Q: What does r²SCAN-D4//ωB97X-D3(BJ) give for the gas-phase dissociative ionization e⁻ + SiMe3(NEt2) → SiMe3 + NEt2⁺ (rearranged) + 2 e⁻ (remark: not checked against measurements)?
A: The thermochemical onset at 0 K is 8.91 eV.

Task: estimate the B2GP-PLYP-D3(BJ)//ωB97X-D3(BJ) result for dissociative electron capture by gaseous CrO2 to give CrO⁻ and atomic oxygen (remark: not checked against measurements; spin-contaminated; a ground state's spin is unsure).
Answer: thermochemical onset at 0 K 4.57 eV

Task: estimate the ωB97M-V//ωB97X-D3(BJ) result for the gas-phase dissociative electron attachment e⁻ + SiMe2Br → SiMeBr⁻ + CH3 (remark: not checked against measurements).
Answer: thermochemical onset at 0 K 1.41 eV

Q: What does B2GP-PLYP-D3(BJ)//ωB97X-D3(BJ) give for the gas-phase dissociative electron attachment e⁻ + B(SiH3)Cl2 → B(SiH3)Cl⁻ + Cl (remark: not checked against measurements; a ground state's spin is unsure)?
A: The thermochemical onset at 0 K is 4.21 eV.